Simulation summary

PET-OMat-S (machine-learned potential) predicts that Ti₃Pt₃Pb₂Si (P3m1) (remark: without LO-TO splitting) has a highest-frequency Γ mode without LO–TO splitting of 319 cm^-1.
BEEF-vdW predicts that MgGa2TiO6 (R3) has a calculated band gap E_g of 3.2 eV.
r2SCAN+D3(BJ) gives AgGaSnO₄ (I4̄) (lattice fixed to that of AgScSnO₄) (remark: doubtful) a static dielectric constant ε_0 of 9.
PET-OMat-S (machine-learned potential) predicts that HfZr₂NbN₄ (P3m1) (remark: without LO-TO splitting) has a highest-frequency Γ mode without LO–TO splitting of 635 cm^-1.
PBEsol predicts that IrPtSi₂ (Pmn2₁) has a resistivity ρ at 300 K of 26 μΩ-cm.
r2SCAN predicts that In₅GaAs₃PSb₂ (P1) has a lowest zone-center optical phonon frequency (negative if imaginary) of 44.00 cm^-1.
HISS+SOC predicts that TiMo₃Si₂C₆ (P3m1) (ε_[0001] = -1.5%, uniaxial) has a cell volume per atom of 12 Å3/atom.
LDA (VWN) gives Ta2Si (I4/mcm) (-1.2% uniaxial strain along [100]) an average DOS within approximately ±0.2 eV of the Fermi level of 0.570 states/eV per atom.